Calculated properties

monoclinic Ga₂AlAsSe₃ in Cm, monoclinic, (010) facet, 5.8 Å thin film by HSE06 (remark: doubtful: the cell's symmetry or starting geometry may have kept it from a lower structure) -> valence band maximum below the vacuum level 5.55 eV
hexagonal Y₆AlTe₂ in P-62m, hexagonal, (10-10) facet, 7.1 Å thin film by r2SCAN -> mean NN distance 3.071 Å, vertical distance between the film's topmost and bottommost nuclei 5.166 Å, smallest interatomic separation 2.973 Å
cubic V₇Pd in Im-3m, cubic by PBEsol (remark: doubtful: the average over energy may be far from the value at the Fermi level itself, and can even change the other way) -> DOS near EF (about ±0.4 eV) 1.250 states/eV per atom
tetragonal Mg₂PdAu₄Zn in P4/mmm, tetragonal, neutral zinc on the magnesium site (Zn_Mg) (next to 8 Au and 4 Zn), 32-atom cell, chemical potentials of the pure elements by r2SCAN -> defect formation enthalpy ΔHf 0.74 eV
InGa5P4As2 in C222, Se substituting for As, 1 in 4 by r2SCAN+D3(BJ)-ATM (remark: doubtful) -> ΔE_sub 0.70 eV
trigonal Ca₂MgIn₆ in P-3m1, trigonal by HSE06 (remark: doubtful: it includes the strain energy of another functional's geometry) -> formation energy -0.31 eV per atom
tetragonal Ti₅In₂Sn in I4/mmm, tetragonal by r2SCAN -> average volume per atom 18.4 Å³ per atom
HfVMo14 in Cmmm, neutral Mo vacancy (site 6 of 6), 32-atom cell by mBEEF -> DOS near EF (about ±0.4 eV) 0.623 states/eV per atom
MgScHf in P4/nmm by r2SCAN -> DOS near EF (about ±0.2 eV) 0.853 states/eV per atom
PdSnSe2, (11-20) film, about 8 Å thick (on the ordered crystal's own axes), with Fe for the outermost Sn by HSE06 -> vacuum work function 5.47 eV
GeO2 in Ima2, neutral Cu interstitial, 36-atom cell, Ge-rich by PBEsol -> defect formation enthalpy ΔHf 2.24 eV
half-Heusler ZrPdGe in F-43m, cubic by MACE-MPA-0+D3(BJ) (machine-learned potential) -> lowest ω_opt(Γ) (< 0 if imaginary) 183.6 1/cm